First-principles data

wurtzite gallium nitride, Rh_Ga, charge -1, spin 3/2, about C3v symmetry, nucleus: Ga with 4 N at 1.90 to 1.97 Å, 3.19 Å from the atom with the most spin, mean of 3 alike by PBEsol on HSE06 geometries (remark: the isotropic part lacks core polarization) -> A_iso(⁶⁹Ga) 7.19 MHz, axial hyperfine coupling constant b of ⁶⁹Ga (with A∥ = a + 2b) -0.84 MHz